Calculated properties

We ran DFT-r2SCAN on a Sc atom occupying a Hf lattice site adjacent to a Mg atom occupying a Hf lattice site in m-HfO₂ (minimum-energy configuration at every charge state) (remark: not checked against measurements) and found that its lowest principal value of the elastic dipole (positive if it expands the crystal) (charge -1, Fermi level at the valence band top) is -6.4 eV, its middle principal value of the elastic dipole (positive if it expands the crystal) (charge -1, Fermi level at the valence band top) is -1.2 eV and its highest principal value of the elastic dipole (positive if it expands the crystal) (charge -1, Fermi level at the valence band top) is 7.3 eV.